crystal, symmetry, case, theory, remark, result
Hf2NbCN2, I4mm, "Ta substituting for Hf (next to 4 C and 2 N), 1 in 10", TM, -, mean density of states in a window of roughly ±0.4 eV centred on EF 0.305 states/eV per atom
Sc₆Ir₅Pt, Cmmm, "neutral Ir vacancy (site 2 of 3), 36-atom cell", DFT (PBEsol), doubtful, mean density of states in a window of roughly ±0.4 eV centred on EF 0.408 states/eV per atom
Au₂Al(001), Pnma, 8.9 Å film, r2SCAN+SOC, -, work function Φ 4.8 eV
W₃MoS₆Se₂, Imm2, "Cl-for-Se substitution, 1 in 4", r2SCAN+rVV10, -, computed widest band gap in the vicinity of the Fermi level 0.877 eV; computed E_gap (HOMO-LUMO) 0.000 eV